Simulation summary

lanthanum on the aluminum site near the interface of a-Al₂O₃ on a-InGa₃Zn₂O₈, within a-InGa₃Zn₂O₈, 0.4 Å beyond interface 1, first shell of 5 O | HSE (remark: one site in one model; a metastable level; the glass itself may hold the carrier; not converged with the cell's size) | E(+1/0) − EV, with EV of amorphous InGa₃Zn₂O₈ 0.81 eV | energy from the +1/0 transition level up to the amorphous InGa₃Zn₂O₈ CBM 2.05 eV | E(+1/0) − EV, with EV of amorphous Al₂O₃ 0.55 eV | energy from the +1/0 transition level up to the amorphous Al₂O₃ CBM 4.89 eV